Calculated properties

We ran r2SCAN on In(HCO<sub>2</sub>)<sub>2</sub>(OH) in I-42d, #122 and found that its ΔE<sub>f</sub> is -1.15 eV atom⁻¹.

When Ca<sub>5</sub>Pd<sub>2</sub>Tl in I4/mcm, #140 is calculated with r2SCAN, the ΔE<sub>f</sub> is -0.58 eV atom⁻¹.

We ran PBE on NiCuSb<sub>2</sub> in P-3m1, #164 and found that its ρ<sub>calc</sub> is 8.08 g/cm^3, its energy above the convex hull of competing phases is 5 meV atom⁻¹, its cohesive energy per atom is 3.56 eV atom⁻¹ and its electronic DOS g(E<sub>F</sub>) is 0.39 per eV per atom.

We ran r2SCAN+rVV10 on CaNiGe3 in I4mm and found that its ρ<sub>calc</sub> is 5.89 g/cm^3, its energy above the convex hull of competing phases is 7 meV atom⁻¹, its cohesive energy per atom is 4.32 eV atom⁻¹ and its electronic DOS g(E<sub>F</sub>) is 0.30 per eV per atom.

We ran r2SCAN on Pr<sub>2</sub>Ni<sub>3</sub>As<sub>4</sub> in P-4m2, #115 and found that its ρ<sub>calc</sub> is 7.67 g/cm^3, its energy above the convex hull of competing phases is 20 meV atom⁻¹ and its electronic DOS g(E<sub>F</sub>) is 0.39 per eV per atom.

When corundum-type Ga<sub>2</sub>O<sub>3</sub> is calculated with r2SCAN+rVV10, the ρ<sub>calc</sub> is 6.50 g/cm^3, the energy above the convex hull of competing phases is 7 meV atom⁻¹ and the cohesive energy per atom is 5.06 eV atom⁻¹. Experimentally, it has a density of 6.4762 g/cm³ (α (corundum type), 297 K, X-ray density). Experimentally, Ga2O3 (C2/m) has a cohesive energy of 4.94 eV per atom (heats of formation).

When CaThAsI3 in P21/m is calculated with r2SCAN+rVV10, the theoretical energy gap is 1.42 eV.

We ran r2SCAN on NdNiSb<sub>2</sub> in P4/nmm, #129 and found that its ρ<sub>calc</sub> is 7.86 g/cm^3, its energy above the convex hull of competing phases is 44 meV atom⁻¹ and its electronic DOS g(E<sub>F</sub>) is 0.57 per eV per atom.

We ran r2SCAN+rVV10 on orthorhombic CsZn2AlS4 in Ima2 (no spin) and found that its ΔE<sub>f</sub> is -1.18 eV atom⁻¹.

When NiP<sub>2</sub> in Pnnm, #58 (spin-unpolarized) is calculated with r2SCAN, the ΔE<sub>f</sub> is -0.44 eV atom⁻¹. In experiments on NiP2 (C2/c), the formation enthalpy is -0.578 eV/atom (298 K).

We ran r2SCAN on Ba2PtAg in P-3m1 and found that its ΔE<sub>f</sub> is -0.57 eV atom⁻¹.

We ran PBE on CsRhPb<sub>4</sub> in P4/nbm, #125 and found that its total magnetic moment per atom is 0.00 μ_B/atom.

We ran r2SCAN on the Zr<sub>3</sub>Mo<sub>2</sub>Ga<sub>4</sub> (11-20) surface in P6<sub>3</sub>/mcm, #193 and found that its WF is 3.57 eV.

We ran r2SCAN on the Au<sub>2</sub>ZrGa (111) surface in Fm-3m, #225 (alternate slab termination) and found that its surface energy σ is 1.04 J m-2.

When GdSeI in Pmmn, #59 is calculated with r2SCAN+rVV10, the ΔE<sub>f</sub> is -1.91 eV atom⁻¹.

We ran r2SCAN+rVV10 on Ta<sub>2</sub>Se<sub>3</sub> in R3m, #160 and found that its atomic volume is 20.1 Å³ per atom.

When Ac<sub>2</sub>AsTe in R-3m, #166 is calculated with PBEsol, the atomic volume is 34.0 Å³ per atom.

When CN|Si1Ge1|H at +0.15% strain with 17×10¹² electrons per cm² is calculated with VASP (PBE, rigid bands), the bandgap Stark shift is -31 meV, the gate voltage is -1.55 V and the capacitance equivalent thickness is 1.73 nm.

We ran the learned potential PET-MAD (on structures that it relaxed and DFT didn't) on Sr<sub>3</sub>MgSnO<sub>6</sub> in R-3c, #167 (ion: H, by: interstitial) and found that its H interstitial migration energy E<sub>m</sub> (machine learning interatomic potential) is 0.34 eV.

When Na<sub>3</sub>VO<sub>4</sub> in I-42m, #121 is calculated with HSE06, the theoretical energy gap is 5.22 eV.

When the GaAlS<sub>3</sub> (0001) surface in R-3m, #166 is calculated with HSE06, with the vacuum from r2SCAN+rVV10, the HSE06 ionisation potential (IP) for the lowest-energy facet is 7.98 eV and the HSE06 electron affinity is 5.15 eV.

When RaHfS<sub>3</sub> in Pm-3m, #221 is calculated with r2SCAN+rVV10, the total magnetic moment per atom is 0.00 μ_B/atom.

We ran r2SCAN on delafossite YbAgO<sub>2</sub> and found that its equilibrium crystal shape (ECS) elongation is 1.4, its equilibrium morphology flatness is 1, its fraction of the Wulff shape covered by the predominant {hkl} family is 78 %, its weighted surface energy of the Wulff shape is 0.87 J m-2, its formation energy E<sub>f</sub> of 5 nm NPs is -2.119 eV atom⁻¹ and its sphericity (Wulff construction) is 0.85.

We ran HSE06 on La3SbS3 in R3c and found that its theoretical minimum direct energy gap is 0.97 eV.